DD-PBE0 on HSE06 geometries gives the Mo interstitial in diamond cubic silicon (space group Fd-3m) (charge +1, spin 1/2, about C3v symmetry, nucleus: Si with 4 Si at 2.34 to 2.35 Å, 4.83 Å from the atom with the most spin) (remark: sensitive to the k-mesh; rough, as it's sensitive to the k-mesh; the isotropic part lacks core polarization) a Fermi-contact hyperfine coupling a for silicon-29 of -28.8 MHz and a ²⁹Si anisotropic hyperfine parameter b (with A∥ = a + 2b) of -7.40 MHz.